Calculated properties

the reaction Rh(EtCp)(CO)2* → Rh(cyclo[C(CHCH3)CHCHCHCH])(CO)2* + H* on Rh(111) precovered with 1.3 (EtCp) per nm², 1.57 nm² cell
functional: RPBE//rev-vdW-DF2
forward activation barrier from the adsorbed reactant: 0.81 eV
apparent activation barrier, referenced to the gas-phase reactant: -0.17 eV

dissociation of Co(CO)4* into Co(CO)3* and CO* on the Co/Si-terminated CoSi(100) surface precovered with 13.7 Si atoms per nm², surface cell area 1.17 nm²
functional: r2SCAN+rVV10//rev-vdW-DF2
remark: the same calculation in rev-vdW-DF2 missed its lab check on clean surfaces' barriers; the surface itself rearranges; the saddle has no imaginary mode on a rigid slab; the slab's lower magnetic state isn't used
forward activation barrier from the adsorbed reactant: 0.30 eV

reaction Ni(iPr-amd)2* → Ni(CH3CH(CH2)NC(CH3)NCH(CH3)CH3)(iPr-amd)* + H* on Al/Ni-terminated NiAl(110) precovered with 12.2 Al per nm², 1.64 nm² cell, iPr-amd: N,N'-diisopropylacetamidinate
functional: r2SCAN+rVV10//rev-vdW-DF2
remark: the same calculation in rev-vdW-DF2 missed its lab check on clean surfaces' barriers; the surface itself rearranges
forward activation barrier from the adsorbed reactant: 1.28 eV

*CH3CH2CH2N(CH3)CH3 → *CH3CHCH2N(CH3)CH3 + *H on Ni2Al3(10-11) (Al-terminated)
functional: RPBE//rev-vdW-DF2
forward activation barrier from the adsorbed reactant: 1.23 eV
apparent activation barrier, referenced to the gas-phase reactant: 1.05 eV

reaction MoO2(acac)2* → MoO(acac)2* + O* on Mo(321) precovered with 5.4 CO per nm², 1.67 nm² cell, acac: acetylacetonate
functional: r2SCAN+rVV10//rev-vdW-DF2
remark: the same calculation in rev-vdW-DF2 missed its lab check on clean surfaces' barriers; the surface itself rearranges; the layer rearranges into a higher form than its reference, and a lower one may exist
forward activation barrier from the adsorbed reactant: 0.58 eV
apparent activation barrier, referenced to the gas-phase reactant: -4.88 eV

reaction Pt(CH3)3(Cp)* → Pt(cyclo[CCHCHCHCH])(CH3)3* + H* on Pt(111)
functional: rev-vdW-DF2
remark: this method missed its lab check; the barrier may be too low, as DFT didn't follow the whole path
forward activation barrier from the adsorbed reactant: 0.56 eV
apparent activation barrier, referenced to the gas-phase reactant: -0.71 eV

the reaction HCO* → CH* + O* on Sc/Si-terminated ScSi(010) (axes c < a < b)
functional: optB88-vdW//rev-vdW-DF2
remark: the same calculation in rev-vdW-DF2 missed its lab check
forward activation barrier from the adsorbed reactant: 0.68 eV

reaction Ru(CH3C(O)CHC(CH2)O)(acac)(CO)2* → Ru(acac)(CO)2* + CH3C(O)CHC(CH2)O* on Al/Ru-terminated RuAl(110), acac: acetylacetonate
functional: rev-vdW-DF2
remark: this method missed its lab check; the barrier may be far too high, as the path may not begin at the reactant's lowest pose
forward activation barrier from the adsorbed reactant: 0.62 eV